Calculated properties

Within HSE12s, a (001)-oriented monoclinic NbTa10 surface (space group C2/m) (21.3 Å film) is found to have an electronic DOS in a window of about ±0.2 eV centered on the Fermi energy of 1.042 states/eV per atom.
Ca4Zn3In (space group I4/mmm) was studied in HSE06, where its electronic DOS in a window of about ±0.2 eV centered on the Fermi energy equals 0.488 states/eV per atom.
Within HSEsol, the (110) surface of RuRhAl2 (space group Fm-3m) (10.5 Å film) (remark: doubtful) is found to have an electronic DOS in a window of about ±0.2 eV centered on the Fermi energy of 0.224 states/eV per atom.
hexagonal Cu2V (space group P6/mmm) was studied in LDA, where its electronic DOS in a window of about ±0.2 eV centered on the Fermi energy equals 0.414 states/eV per atom and its average v_F equals 3.569 10⁵ m/s.
La2Au2Ga (space group P4/mbm) was studied in LDA, where its electronic DOS in a window of about ±0.2 eV centered on the Fermi energy equals 0.754 states/eV per atom.
Within PBEsol, a (110)-oriented tetragonal Mo2TaTi surface (space group P4mm) (6.7 Å film) is found to have an electronic DOS in a window of about ±0.2 eV centered on the Fermi energy of 1.224 states/eV per atom.
a (100)-oriented tetragonal AlTaY surface (space group P4/nmm) (10.1 Å film) was studied in HSE12, where its electronic DOS in a window of about ±0.2 eV centered on the Fermi energy equals 0.643 states/eV per atom.
Within r2SCAN, a (100)-oriented orthorhombic NiSi surface (space group Pmmn) (4.4 Å film) is found to have an electronic DOS in a window of about ±0.2 eV centered on the Fermi energy of 0.317 states/eV per atom.